Computed values

a-InZnO (In:Zn = 1:5), Zn atom (bonded to 4 O; 3.60 Å from the defect) at an O vacancy holding one H (charge -1; as H on metal; the missing O was bonded to 2 In and 1 Zn; nearest metals In at 1.7 Å, Zn at 1.8 Å, In at 2.6 Å, Zn at 2.8 Å and In at 3.0 Å)
functional: HSE06 on r2SCAN geometries
remark: such values missed their lab check; a learned potential made the glass; it may ionize in a larger cell; metals trap two of the electrons, and in HSE06 such forms are almost never as stable as charge +1
C_Q(⁶⁷Zn): 17.3 MHz

a-GaZnO (Ga:Zn = 2:1), Zn atom (with a share of the trapped electrons; neighbours O at 1.99, 2.00 and 2.06 Å; nearest metal Ga at 2.56 Å; 4.32 Å from the defect) at interstitial H (charge -1; as a hydroxyl; nearest metals Ga at 2.4 Å, Ga at 2.4 Å, Ga at 2.7 Å, Zn at 2.8 Å and Ga at 3.1 Å)
functional: DFT (r2SCAN)
remark: such values missed their lab check; a learned potential made the glass; metals trap two of the electrons; includes a lasting rearrangement of the glass; the sign means little, as η is near 1
C_Q(⁶⁷Zn): -12.3 MHz
electric field gradient asymmetry parameter: 0.96

a-InGaZnO (In:Ga:Zn = 1:3:6), Zn atom (bonded to 3 O and 1 H; to 4 O without the defect; 2.03 Å from the defect) at an O vacancy holding one H (charge +1; as H on metal; the missing O was bonded to 1 Ga and 3 Zn; nearest metals Ga at 1.8 Å, Zn at 2.0 Å, Zn at 2.3 Å, Zn at 2.8 Å and Ga at 3.4 Å)
functional: DFT (r2SCAN)
remark: such values missed their lab check; a learned potential made the glass
C_Q(⁶⁷Zn): 37.2 MHz
electric field gradient asymmetry parameter: 0.67

a-GaZnO (Ga:Zn = 1:2), Zn atom (bonded to 3 O; to 4 O without the defect; 2.96 Å from the defect) at interstitial H (charge -1; as a hydroxyl; nearest metals Ga at 2.4 Å, Zn at 2.5 Å, Zn at 2.5 Å, Zn at 2.7 Å and Zn at 2.7 Å)
functional: HSE06 on r2SCAN geometries
remark: such values missed their lab check; a learned potential made the glass; metals trap two of the electrons, and in HSE06 such forms are almost never as stable as charge +1; includes a lasting rearrangement of the glass
C_Q(⁶⁷Zn): 60.0 MHz

a-InGaZnO (In:Ga:Zn = 2:1:2), Zn atom (bonded to 4 O; 2.74 Å from the defect) at interstitial H (charge -1; as H on metal; nearest metals In at 1.8 Å, In at 2.0 Å, Zn at 2.4 Å, Zn at 2.7 Å and In at 3.2 Å)
functional: LAK on r2SCAN geometries
remark: such values missed their lab check; a learned potential made the glass; usually not the lowest form at this charge
C_Q(⁶⁷Zn): -22.2 MHz

amorphous In-Zn oxide (In:Zn = 1:2), Zn atom (bonded to 4 O; 2.73 Å from the defect) at an O vacancy with one H 2.5 Å away (charge -1; as H on metal; the missing O was bonded to 1 In and 3 Zn; the metals nearest to the vacant site are In at 1.6 Å, Zn at 1.8 Å, Zn at 1.8 Å, Zn at 2.1 Å and In at 3.4 Å)
functional: DFT (r2SCAN)
remark: such values missed their lab check; a learned potential made the glass; it may ionize in a larger cell; metals trap two of the electrons, and in HSE06 such forms are almost never as stable as charge +1
C_Q(⁶⁷Zn): 23.9 MHz
electric field gradient asymmetry parameter: 0.83

a-GaZnO (Ga:Zn = 1:5), Zn atom (neighbours O at 1.94, 1.98 and 2.05 Å; H at 1.66 Å; nearest metal Zn at 2.84 Å; 1.66 Å from the defect) at an O vacancy holding two H (charge 0; as two H on metals; the missing O was bonded to 2 Ga and 1 Zn; nearest metals Ga at 1.8 Å, Zn at 2.0 Å, Ga at 2.8 Å, Zn at 3.2 Å and Zn at 3.3 Å)
functional: HSE06 on r2SCAN geometries
remark: such values missed their lab check; a learned potential made the glass; includes a lasting rearrangement of the glass
C_Q(⁶⁷Zn): 15.5 MHz
electric field gradient asymmetry parameter: 0.29

a-GaZnO (Ga:Zn = 1:1), Zn atom (with a share of the trapped electrons; neighbours O at 1.95, 1.98 and 2.03 Å; nearest metal Zn at 2.48 Å; 2.08 Å from the defect) at an O vacancy (charge 0; the missing O was bonded to 1 Ga and 3 Zn; nearest metals Zn at 1.4 Å, Zn at 1.8 Å, Zn at 2.1 Å, Ga at 2.2 Å and Ga at 3.5 Å)
functional: DFT (r2SCAN)
remark: such values missed their lab check; a learned potential made the glass
C_Q(⁶⁷Zn): 23.1 MHz
electric field gradient asymmetry parameter: 0.62

a-InGaZnO (In:Ga:Zn = 2:1:3), Zn atom (bonded to 4 O; 2.33 Å from the defect) at interstitial H (charge -1; as a hydroxyl; nearest metals Zn at 2.1 Å, Zn at 2.3 Å, Zn at 2.4 Å, In at 2.5 Å and In at 2.7 Å)
functional: LAK on r2SCAN geometries
remark: such values missed their lab check; a learned potential made the glass; the structure isn't a minimum in HSE06; metals trap two of the electrons, and in HSE06 such forms are almost never as stable as charge +1; includes a lasting rearrangement of the glass
C_Q(⁶⁷Zn): 28.5 MHz

a-InGaZnO (In:Ga:Zn = 5:1:6), Zn atom (bonded to 3 O; to 4 O without the defect; 1.78 Å from the defect) at an O vacancy holding one H (charge -1; as H on metal; the missing O was bonded to 2 In and 2 Zn; nearest metals Zn at 1.8 Å, In at 1.9 Å, In at 1.9 Å, Zn at 2.5 Å and Zn at 3.1 Å)
functional: HSE06 on r2SCAN geometries
remark: such values missed their lab check; a learned potential made the glass; the structure isn't a minimum in HSE06; metals trap two of the electrons, and in HSE06 such forms are almost never as stable as charge +1
C_Q(⁶⁷Zn): -9.9 MHz

a-GaZnO (Ga:Zn = 5:1), Zn atom (bonded to 5 O; 3.95 Å from the defect) at interstitial H (charge +1; as a hydroxyl; nearest metals Ga at 2.3 Å, Ga at 2.4 Å, Ga at 2.7 Å, Ga at 2.9 Å and Ga at 3.0 Å)
functional: LAK on r2SCAN geometries
remark: such values missed their lab check; a learned potential made the glass
C_Q(⁶⁷Zn): 15.9 MHz

amorphous In-Ga-Zn oxide (In:Ga:Zn = 3:2:1), Zn atom (bonded to 4 O; to 5 O without the defect; 2.50 Å from the defect) at an O vacancy with one H 2.3 Å away (charge -1; as H on metal; the missing O was bonded to 2 In and 2 Ga; the metals nearest to the vacant site are In at 1.8 Å, Ga at 2.2 Å, In at 2.4 Å, Ga at 2.4 Å and In at 2.8 Å)
functional: DFT (r2SCAN)
remark: such values missed their lab check; a learned potential made the glass; metals trap two of the electrons, and in HSE06 such forms are almost never as stable as charge +1
C_Q(⁶⁷Zn): 18.8 MHz
electric field gradient asymmetry parameter: 0.77

a-InZnO (In:Zn = 1:3), Zn atom (neighbours O at 1.88, 1.93 and 1.94 Å; nearest metal Zn at 3.01 Å; 2.13 Å from the defect) at an O vacancy (charge +2; the missing O was bonded to 4 Zn; nearest metals Zn at 1.8 Å, Zn at 1.9 Å, Zn at 2.0 Å, Zn at 2.1 Å and Zn at 3.0 Å)
functional: HSE06 on r2SCAN geometries
remark: such values missed their lab check; a learned potential made the glass
C_Q(⁶⁷Zn): 51.0 MHz
electric field gradient asymmetry parameter: 0.38

InGaZnO₄ quenched into the amorphous state at 3 K ps⁻¹, Zn atom (bonded to 4 O at 1.85 to 2.14 Å), non-defective cell, melt-quench realization 6
functional: HSE06 on r2SCAN geometries
remark: such values missed their lab check; a learned potential made the glass
C_Q(⁶⁷Zn): 34.1 MHz

a-InZnO (In:Zn = 2:1), Zn atom (bonded to 4 O; 3.89 Å from the defect) at an O vacancy (charge +2; the missing O was bonded to 3 In and 1 Zn; nearest metals In at 2.3 Å, In at 2.5 Å, In at 2.6 Å, In at 2.8 Å and Zn at 2.9 Å)
functional: DFT (r2SCAN)
remark: such values missed their lab check; a learned potential made the glass; includes a lasting rearrangement of the glass
C_Q(⁶⁷Zn): 46.4 MHz
electric field gradient asymmetry parameter: 0.20

a-InZnO (In:Zn = 1:1), Zn atom (bonded to 4 O; 3.82 Å from the defect) at an O vacancy (charge 0; the missing O was bonded to 4 In; nearest metals In at 1.4 Å, In at 2.0 Å, In at 2.4 Å, In at 2.5 Å and Zn at 3.3 Å)
functional: DFT (r2SCAN)
remark: such values missed their lab check; a learned potential made the glass
C_Q(⁶⁷Zn): -17.6 MHz
electric field gradient asymmetry parameter: 0.40